DFT results

Q: What does r2SCAN give for KCuSe [P63/mmc]?
A: The ΔHf is -0.81 eV atom⁻¹.

Experimentally, TlNO2 (cubic, Pm-3m) has a formation enthalpy of -142 kJ/mol (298 K).
Task: estimate the r2SCAN result for thallium nitrite [Amm2].
Answer: ΔHf -0.42 eV atom⁻¹